Calculated properties

the gas-phase reaction GaMe2Cl + NH3 → GaMeCl(NH2) + CH4 by transition-state theory on PBE0-D3(BJ) (remark: not checked against measurements; the barrier from the reactants' complex may be much higher) → lg(k′/s⁻¹) at 200 °C and 100 Pa coreactant partial pressure, pseudo-first-order -5.5, lg(k′/s⁻¹) at 300 °C and 100 Pa coreactant partial pressure, pseudo-first-order -4.1, lg(k′/s⁻¹) at 400 °C and 100 Pa coreactant partial pressure, pseudo-first-order -3.0